Simulation summary

Compound; Symmetry; System; Functional; Result
wurtzite GaN; P63mc; S on N's site next to a vacancy of N, charge +1, spin 1/2, about C1 symmetry; r2SCAN on HSE06 geometries; "net spin on all the Ga atoms 0.62 electrons; net spin on all the N atoms 0.38 electrons; net spin on all the S atoms 0.00 electrons"
monoclinic InGaZnO4; P2/m; Li_Zn-Zn_Ga associate, Ga and Zn ordered in rows, charge -1, spin 1/2, about C1 symmetry; PBEsol on HSE06 geometries; "net spin on all the Ga atoms 0.00 electrons; net spin on all the In atoms 0.00 electrons; net spin on all the Li atoms 0.00 electrons; net spin on all the O atoms 0.97 electrons; net spin on all the Zn atoms 0.04 electrons"